Simulation summary

CoSi2 (space group Fm-3m, No. 225), free-standing (111) slab, 3.07 nm thick,, 30 atomic layers, Si termination top and bottom, bulk-truncated d12(Si–Co) = 0.77 Å, ordered F adatoms (8.2 nm⁻²) on the top face only by r2SCAN meta-GGA (remark: not checked against measurements) -> energy of adsorption per fluorine atom from 1/2 F2, negative when bound, neglecting zero-point vibrations -4.07 eV